First-principles data

Crystal; System; Functional; Remark; ETS − EIS, with the adsorbed reactant as initial state [eV]
reaction Ni(EtCp)2* → Ni(cyclo[C(CHCH3)CHCHCHCH])(EtCp)* + H* on Ni/Si-terminated NiSi(111) precovered with 7.8 Ni per nm²; lateral cell area: 1.54 nm²; RPBE//rev-vdW-DF2; an adsorbate's ring lies on the surface, and has nearly left its metal; 0.46
transfer of one hydrogen atom from Co(CH₂CHCH₂)(CO)₃* to the surface, leaving Co(CH₂CHCH)(CO)₃*, on Co/Si-terminated CoSi(100) with Si preadsorbed at an areal density of 14.1 nm⁻²; lateral cell area: 1.56 nm²; rev-vdW-DF2; "this method missed its lab check on clean surfaces' barriers; the surface itself rearranges"; 1.07
the reaction CH2* → CH* + H* on Rh(100); -; optB88-vdW//rev-vdW-DF2; the same calculation in rev-vdW-DF2 missed its lab check; 0.05
the reaction SiIN(CH3)2* → N(CH3)2* + SiI* on Si-terminated HfSi(210) (axes b < c < a); -; RPBE//rev-vdW-DF2; -; 0.76